DFT results

Task: estimate the rev-vdW-DF2 result for the reaction RuO(dmpd)* → RuO* + dmpd* on Ru(0001) (dmpd: 2,4-dimethylpentadienyl) (remark: the barrier may be far too high, as the path may not begin at the reactant's lowest pose; an earlier saddle may be higher).
Answer: Ru-C bond length in the transition state (breaking bond) 3.05 Å, ν‡ (magnitude of the imaginary frequency, fixed slab) 64 1/cm, net adsorbate charge at the transition state from Bader analysis -1.27 e and ZPE correction to the forward barrier -0.06 eV